DFT results

r2SCAN shifted to the HSE06 gap predicts that Ga4O9B2 in C2/m, monoclinic has a direct absorption onset at α = 1 μm⁻¹ of 5.76 eV, a calculated absorption onset relative to the band gap of 0.44 eV, a direct absorption onset at α = 10 μm⁻¹ of 6.89 eV, a direct absorption coefficient at 589 nm of 0.00 per μm and a η_max of an ideal 0.5 μm thick solar cell (direct transitions only) of 0.0 %. r2SCAN shifted to the HSE06 gap predicts that Ag2ScAlO4 (silver scandium aluminum oxide) in P-3m1, trigonal has a direct absorption onset at α = 1 μm⁻¹ of 4.41 eV, a calculated absorption onset relative to the band gap of 1.45 eV, a direct absorption onset at α = 10 μm⁻¹ of 4.45 eV, a direct absorption coefficient at 589 nm of 0.00 per μm and a η_max of an ideal 0.5 μm thick solar cell (direct transitions only) of 0.0 %. r2SCAN shifted to the HSE06 gap predicts that Mg2PdF8 in C2/m has a direct absorption onset at α = 1 μm⁻¹ of 4.26 eV, a calculated absorption onset relative to the band gap of 0.12 eV, a direct absorption onset at α = 10 μm⁻¹ of 5.31 eV, a direct absorption coefficient at 589 nm of 0.00 per μm and a η_max of an ideal 0.5 μm thick solar cell (direct transitions only) of 0.0 %. r2SCAN shifted to the HSE06 gap predicts that CsNpF6 (cesium neptunium fluoride) in R-3, rhombohedral has a direct absorption onset at α = 1 μm⁻¹ of 6.38 eV, a calculated absorption onset relative to the band gap of 2.88 eV, a direct absorption onset at α = 10 μm⁻¹ of 6.68 eV, a direct absorption coefficient at 589 nm of 0.00 per μm and a η_max of an ideal 0.5 μm thick solar cell (direct transitions only) of 0.1 %. r2SCAN+rVV10 shifted to the HSE06 gap predicts that Rb3Ca2SnCl9 (rubidium calcium tin chloride) in P-3m1, trigonal has a direct absorption onset at α = 1 μm⁻¹ of 4.84 eV, a calculated absorption onset relative to the band gap of 0.21 eV, a direct absorption onset at α = 10 μm⁻¹ of 4.91 eV, a direct absorption coefficient at 589 nm of 0.00 per μm and a η_max of an ideal 0.5 μm thick solar cell (direct transitions only) of 0.0 %. r2SCAN+U shifted to the HSE06 gap predicts that La2Co2O5 in Pnma has a direct absorption onset at α = 1 μm⁻¹ of 3.80 eV, a calculated absorption onset relative to the band gap of 0.52 eV, a direct absorption onset at α = 10 μm⁻¹ of 4.16 eV, a direct absorption coefficient at 589 nm of 0.00 per μm and a η_max of an ideal 0.5 μm thick solar cell (direct transitions only) of 0.5 %. r2SCAN+rVV10 shifted to the HSE06 gap predicts that Cs2NaAsS4 in C2/m has a direct absorption onset at α = 1 μm⁻¹ of 3.24 eV, a calculated absorption onset relative to the band gap of 0.13 eV, a direct absorption onset at α = 10 μm⁻¹ of 3.89 eV, a direct absorption coefficient at 589 nm of 0.00 per μm and a η_max of an ideal 0.5 μm thick solar cell (direct transitions only) of 2.5 %. r2SCAN shifted to the HSE06 gap predicts that RbCuAlP2O8 in P2_1/c, monoclinic has a direct absorption onset at α = 1 μm⁻¹ of 4.22 eV, a calculated absorption onset relative to the band gap of 0.06 eV, a direct absorption onset at α = 10 μm⁻¹ of 4.25 eV, a direct absorption coefficient at 589 nm of 0.00 per μm and a η_max of an ideal 0.5 μm thick solar cell (direct transitions only) of 0.0 %. r2SCAN shifted to the HSE06 gap predicts that CaMg2N2 (calcium magnesium nitride) in P-3m1, trigonal has a direct absorption onset at α = 1 μm⁻¹ of 3.31 eV, a calculated absorption onset relative to the band gap of 0.05 eV, a direct absorption onset at α = 10 μm⁻¹ of 4.14 eV, a direct absorption coefficient at 589 nm of 0.00 per μm and a η_max of an ideal 0.5 μm thick solar cell (direct transitions only) of 2.2 %. r2SCAN+rVV10 shifted to the HSE06 gap predicts that CsAgDyCl5 (cesium silver dysprosium chloride) in C2/c, monoclinic (remark: 4f levels left out) has a direct absorption onset at α = 1 μm⁻¹ of 5.10 eV, a calculated absorption onset relative to the band gap of 0.30 eV, a direct absorption onset at α = 10 μm⁻¹ of 5.71 eV, a direct absorption coefficient at 589 nm of 0.00 per μm and a η_max of an ideal 0.5 μm thick solar cell (direct transitions only) of 0.0 %. r2SCAN shifted to the HSE06 gap gives ZnPdF6 (zinc palladium fluoride) in R-3, rhombohedral a direct absorption onset at α = 1 μm⁻¹ of 4.09 eV, a calculated absorption onset relative to the band gap of 0.22 eV, a direct absorption onset at α = 10 μm⁻¹ of 4.27 eV, a direct absorption coefficient at 589 nm of 0.00 per μm and a η_max of an ideal 0.5 μm thick solar cell (direct transitions only) of 0.0 %. r2SCAN+rVV10 shifted to the HSE06 gap predicts that C6H5Cu2N5 in P21/c has a direct absorption onset at α = 1 μm⁻¹ of 3.01 eV, a calculated absorption onset relative to the band gap of 0.01 eV, a direct absorption onset at α = 10 μm⁻¹ of 3.06 eV, a direct absorption coefficient at 589 nm of 0.00 per μm and a η_max of an ideal 0.5 μm thick solar cell (direct transitions only) of 4.4 %.